Computed values

Crystal, Case, Functional, Remark, Result
HfCp2Me2 adsorbed on α-cristobalite SiO2(101) with 4.9 single silanols per nm², "adsorbed as the whole molecule, 0.61 per square nanometre", r2SCAN+rVV10, -, "shortest nonbonded C···H distance between adsorbate C and surface H 2.40 Å; largest change in hafnium-carbon bond length on adsorption -0.033 Å; largest C-C bond length change, adsorbed minus free molecule 0.011 Å"
"acetic acid adsorbed on diamond(100)-(2×1), with one H on each dimer atom", "adsorbed as the whole molecule, 0.99 per square nanometre", r2SCAN+rVV10, -, shortest nonbonded C···H distance between adsorbate C and surface H 2.56 Å; largest change in carbon-oxygen bond length on adsorption -0.004 Å; largest change in carbon-hydrogen bond length on adsorption 0.001 Å; largest change in oxygen-hydrogen bond length on adsorption 0.001 Å
"CoCp2 adsorbed on TiN(111), with a full layer of NH in the places of the next N", "adsorbed as the whole molecule, 1.08 per square nanometre", r2SCAN+rVV10, an idealized termination, "shortest nonbonded C···H distance between adsorbate C and surface H 2.53 Å; largest change in cobalt-carbon bond length on adsorption 0.042 Å; largest C-C bond length change, adsorbed minus free molecule -0.020 Å"
"thiophene adsorbed on hydroxylated α-Al2O3(0001), with 15.3 bridging OH per nm²", "coverage 0.73 per nm², intact", r2SCAN+rVV10, -, shortest nonbonded C···H distance between adsorbate C and surface H 2.39 Å
"InCp adsorbed on hydroxylated wurtzite ZnO(10-10), with 3.0 terminal OH, 3.0 bridging OH and 3.0 H2O per nm²", "adsorbed as the whole molecule, 0.75 per square nanometre", r2SCAN+rVV10, -, shortest nonbonded C···H distance between adsorbate C and surface H 2.39 Å; largest change in indium-carbon bond length on adsorption 0.011 Å
"C2H4/H:4H-SiC(0001), with each top-layer Si bonded to a single H", "adsorbed as the whole molecule, 1.02 per square nanometre", r2SCAN+rVV10, -, "shortest nonbonded C···H distance between adsorbate C and surface H 3.00 Å; largest change in carbon-hydrogen bond length on adsorption 0.001 Å; largest C-C bond length change, adsorbed minus free molecule 0.000 Å"
C2H4 adsorbed on silicon (100)-(2×1) terminated with one H per dimer atom, "adsorbed as the whole molecule, 0.85 per square nanometre", r2SCAN+rVV10, "at best metastable, as a reacted form is lower in r2SCAN+rVV10", "shortest nonbonded C···H distance between adsorbate C and surface H 3.05 Å; largest change in carbon-hydrogen bond length on adsorption 0.002 Å; largest C-C bond length change, adsorbed minus free molecule -0.001 Å"
"Cr(CO)6 adsorbed on Si0.5Ge0.5(100)-(2×1), with one H on each dimer atom", "coverage 0.82 per nm², intact", r2SCAN+rVV10, one random arrangement of the alloy, shortest nonbonded C···H distance between adsorbate C and surface H 2.76 Å